First-principles data

r2SCAN+U+rVV10 run on MnTeF₂ (space group R3̄m) finished: number of 3d electrons per manganese atom in filled states = 5.1, band center ε_3d − EF of occupied Mn states = -3.31 eV, number of 5s electrons per tellurium atom in filled states = 2.0, band center ε_5s − EF of occupied Te states = -10.80 eV, number of 5p electrons per tellurium atom in filled states = 3.9, band center ε_5p − EF of occupied Te states = -2.19 eV
r2SCAN shifted to the HSE06 gap run on Sr₂CaTi₃O₉ (space group Fmm2) finished: direct-transition absorption onset at α = 1 × 10⁴ cm⁻¹ = 3.87 eV, calculated absorption onset energy minus bandgap = 0.29 eV, direct-transition absorption onset at α = 10 × 10⁴ cm⁻¹ = 4.11 eV, coefficient of direct absorption for 589 nm light = 0.00 per μm, ideal solar cell efficiency for a 0.5 μm thick absorber with direct absorption only = 0.3 %